Computed values

Crystal & Case & Functional & Remark & Result \\
\hline
amorphous InGaZnO4 (cooled at 270 K/ps) & O atom (neighbours Ga at 1.89 Å (which has 5 O), Ga at 1.92 Å (4 O), Zn at 1.93 Å (4 O); 3.53 Å from the defect) at interstitial H (charge -1; as H on metal; nearest metals Ga at 1.7 Å, Zn at 1.8 Å, Zn at 2.6 Å, In at 3.0 Å and Ga at 3.1 Å) & r2SCAN ΔSCF & not checked against measurements; a learned potential made the glass; usually not the lowest form at this charge; without the cell's charged background, about 0.2 eV higher per unit of positive charge & E$_B$(O 1s) − ⟨E$_B$(O 1s, defect-free film)⟩ -0.17 eV \\
α-quartz O$_2$Si & Ga on the Si site complexed with P on the Si site, charge 0, atom: O with 1 P at 1.49 Å and 1 Ga at 1.90 Å, 1.5 Å from the defect & HSE06 ΔSCF on r2SCAN geometries & such values missed their lab check & E$_B$(O 1s) − E$_B$(O 1s, perfect crystal) 0.31 eV \\